Within RPBE + a Boltzmann size-effect model, Cu3Ti-type Cu3Sn (averaged over orientations, single crystal with fully diffuse surfaces, with the a axis shorter than b) (remark: not checked against measurements; its bulk resistivity comes from a calculation that missed its lab check) is found to have a square-wire resistivity at 295 K and 5 nm linewidth of 27.8 uOhm cm, a square-wire resistivity at 295 K and 10 nm linewidth of 17.5 uOhm cm, a square-wire resistivity at 295 K and 20 nm linewidth of 12.3 uOhm cm and a square-wire resistivity at 295 K and 50 nm linewidth of 9.23 uOhm cm. Within r²SCAN+rVV10, N2O adsorbed on dried amorphous SiO2, with strained, exposed Si and 1.4 free OH per nm² (coverage 0.69 per nm², intact) (remark: one small patch, and a learned potential made the glass; the surface is metastable, as it has a lower form) is found to have a Q_Bader(adsorbate), net of -0.02 e and an adsorption-induced vacuum level shift of -0.09 eV. Ruddlesden-Popper Ba3Ti2O7 ((001) film at +2% biaxial strain, space group Fmm2, the ideal Ruddlesden-Popper cell's axes a ≤ b) was studied in PBEsol on r²SCAN+rVV10 geometries (remark: this method missed its lab check), where its ε_∞,aa equals 5.15, its ε_∞ along b equals 5.15 and its cc component of the high-frequency dielectric tensor ε_∞ equals 5.31. A C atom (in C5HF6O2, which has no bond to the surface; bonded to 3 F and C; one of 2 alike) of reacted hexafluoroacetylacetone (enol) (split into C5HF6O2 (with no bond to the surface) and H (on N)) on amorphous Si3N4 with 4.3 NH2 and 4.3 NH per nm² (coverage 0.86 per nm²) was studied in HSE06 ΔSCF on r²SCAN+rVV10 geometries (remark: not checked against measurements; one small patch, and a learned potential made the glass; the surface is metastable, as it has a lower form; other products may be lower), where its C 1s binding energy shift relative to gas-phase Hhfac (C bonded to 3 F and C, at 1.32, 1.34, 1.35 and 1.54 Å from its heavy neighbors) equals -2.68 eV. Sn on N's site in Ti2N (P42/mnm) (rich limits set by the pure elements or spontaneous vacancies, ignoring other compounds) was studied in r2SCAN meta-GGA (remark: not checked against measurements), where its defect formation energy of dissolved Sn, Ti-rich chemical potentials, bulk Sn reference equals 5.23 eV and its defect formation energy of dissolved Sn, N-rich chemical potentials, bulk Sn reference equals 9.63 eV. Within transition-state theory with Eckart tunneling on ωB97M-V//ωB97X-D3(BJ), the gas-phase abstraction AlCl3 + H → AlCl2 + HCl is found to have a log10 k at 100 °C (high-pressure limit, k in cm³ molecule⁻¹ s⁻¹) of -19.7, a log10 k at 200 °C (high-pressure limit, k in cm³ molecule⁻¹ s⁻¹) of -17.7, a log10 k at 300 °C (high-pressure limit, k in cm³ molecule⁻¹ s⁻¹) of -16.3 and a log10 k at 400 °C (high-pressure limit, k in cm³ molecule⁻¹ s⁻¹) of -15.4. Within rev-vdW-DF2, the reaction Ir(Me-amd)(CO)* → Ir(Me-amd)* + CO* on Ir(111) (Me-amd: N,N'-dimethylacetamidinate) (remark: this method missed its lab check) is found to have an activation energy (E_a) relative to the adsorbed reactant state of 0.57 eV. The reaction Mg-O + H2O → Mg-OH + H-O of one molecule with one Mg-O bond in CaMgSi2O6 in the amorphous state (at one 2.02 Å bond picked for a low transition state and for a low product, with the attacked Mg bonded to 5 O, and the leaving O to 1 Si, 1 Mg and 1 Ca at angles of 88° and 118° to the bond) was studied in r²SCAN on r²SCAN+rVV10 geometries (remark: barely checked against measurements; a learned potential made the glass; other bonds change too; probably about 0.2 eV too low, to judge by coupled cluster on molecules; the search is unsure in glasses with a metal; includes the molecule's move from another atom, where it may react more easily; the attacked bond doesn't fully break), where its E_TS − E(lowest state of the molecule beside the bond) equals 0.32 eV. Within r²SCAN ΔSCF on r²SCAN+rVV10 geometries, an S atom (in CH3S; bonded to C, and to 2 Ru of the surface) of reacted MeSH (split into CH3S (on Ru) and H (on Ru)) on bare RuAl(110) surface (coverage 1.00 per nm²) (remark: not checked against measurements; other products may be lower) is found to have a core-level S 2p3/2 binding-energy shift (relative to S bonded to H and C in gaseous MeSH, after adding the adsorbate-free surface's work function) of -2.39 eV, an initial-state part of the S 2p3/2 shift (relative to S bonded to H and C in gaseous MeSH, after adding the adsorbate-free surface's work function) of 1.52 eV and a final-state (screening) part of the S 2p3/2 shift (relative to S bonded to H and C in gaseous MeSH, after adding the adsorbate-free surface's work function) of -3.91 eV. Cs5Hg19 (I4/m) (r2SCAN structure) was studied in r²SCAN + spin-orbit coupling, where its Fermi velocity averaged over the Fermi surface equals 4.06 ×10⁵ m/s. O2 adsorbed on Ru(0001) precovered with 1.3 dmpd per nm² (1.59 nm² cell, dmpd: 2,4-dimethylpentadienyl) was studied in rev-vdW-DF2 (remark: an adsorbed state may be short-lived; only a state on top of the layer, and a chemisorbed one may have been missed), where its r(O–O) within the adsorbate equals 1.25 Å. the gas-phase ion-pair formation e⁻ + SiMe2(NMe2)2 → SiMe2(NMe2)⁺ + NMe2⁻ + e⁻ was studied in B2GP-PLYP-D3(BJ)//ωB97X-D3(BJ) (remark: not checked against measurements), where its thermochemical threshold E_th(0 K) equals 8.98 eV.